DFT results

| Compound | System | Method | Remark | Net spin moment (charge +1) [μB] |
|---|---|---|---|---|
| monoclinic HfO2 | tantalum-calcium pair (Ta_Hf–Ca_Hf) | HSE06 | the host may rearrange around Ca_Hf–Ta_Hf(+1) | 0 |